First-principles data

BaZn3In in I4mm by DFT-PBEsol → volume 23.0 Å³/atom
MgZnCd5O7 in Cm by DFT-r2SCAN → electron effective mass 0.12 m_e
BaYCuSe3 in Cmcm, (001) in-plane biaxial strain of -3%, no out-of-plane cell relaxation by DFT-PBEsol (remark: doubtful) → mean electronic relative permittivity 8.335, long-wavelength refractive index (mean over directions) 2.887
Y2S in P4/nmm, in the Sc2S lattice by DFT (LDA) → density of states within about 0.2 eV of the Fermi level 0.855 states/eV per atom
Ba2MgCd3Ge4 in C222, -1% biaxial strain in the (001) plane by PET-OMAD-S (machine-learned potential) → lowest optical phonon at the zone centre (negative if imaginary) 30.59 cm⁻¹
ZnInAlTe4 in I-4 by HISS+SOC → volume 32.4 Å³/atom
CaAu2In in I4/mmm by HISS → computed band gap 0.00 eV
ordered Ta3Al0.5Ga0.5 in Pm-3 by MACE-MPA-0 (machine-learned potential) → volume 17.0 Å³/atom
BiSb3Nb4O16 in P1 by DFT-r2SCAN → lattice constant a 5.535 Å, lattice constant b 7.645 Å, lattice constant c 8.145 Å, density 5.946 g/cm³, mean distance to the nearest neighbour 1.928 Å
Ca2P2O7 (dicalcium pyrophosphate) in C2/m by HSE06+BSE → refractive index at 589 nm with excitons 1.729 [experimental value: Ca2P2O7 (phase not stated): refractive index 1.585 (at 589 nm)]
CaHgI2 in R-3m, +4.5% (11-20) biaxial strain by DFT-r2SCAN (remark: without LO-TO splitting) → highest zone-center phonon 206 cm-1
scheelite-type barium tungsten oxide in I4_1/a by AM05 → computed band gap 4.63 eV